First-principles data

1. monoclinic C5H11CuNO7S (P2_1, #4): HSE max abs(m) in Cu atomic spheres 0.76 μB
2. cubic Na3SbTe3 (P2_13, #198): r2SCAN+rVV10 splitting of the top two valence bands 0.00 eV
3. hexagonal SnNb4SiC2 (P-6m2, #187): r²SCAN ⟨ε_2^inter⟩ (800–2500 nm) 40
4. PbMgSi2O6 (C2/c): r²SCAN effective mass of electrons 0.88 m0